Computed values

r²SCAN run on strontium cobalt germanide SrCo2Ge2 in I4/mmm, (101) surface, top layer Ge, then Co finished: moment within spheres of topmost atoms (Co) = 1.56 μB
r²SCAN run on (010)-oriented K2CuP4O12 surface in Cc, top layer 2 O, then 2 P finished: moment within spheres of topmost atoms (Cu) = 0.65 μB
r²SCAN run on ZnCoPdO4 in Imma, (101) surface, ending in half a plane of Co over Zn finished: moment within spheres of topmost atoms (Pd) = 0.15 μB
r²SCAN run on (110)-oriented intermetallic HfFe4Al8 surface in I4/mmm, top layer half a plane of Fe, then 2 Al finished: moment within spheres of topmost atoms (Fe) = 2.69 μB
r²SCAN run on Gd2MoO6 in C2/c, (100) surface, ending in O over O and Gd finished: moment within spheres of topmost atoms (Gd) = 6.75 μB
r²SCAN run on (10-1)-oriented Cs2RbFe(CN)6 surface in P21/c, top layer N, then C, N and N finished: moment within spheres of topmost atoms (Fe) = 0.87 μB
r2SCAN+rVV10 run on praseodymium ytterbium selenide PrYbSe3 in Cmcm, (021) surface, top layer half a plane of Yb, then Se (remark: 4f moments left out) finished: moment within spheres of topmost atoms (Yb) = 0.54 μB
r2SCAN+U run on (10-14)-oriented ilmenite-type manganese metastannate surface, top layer O, then 2 O finished: moment within spheres of topmost atoms (Mn) = 4.14 μB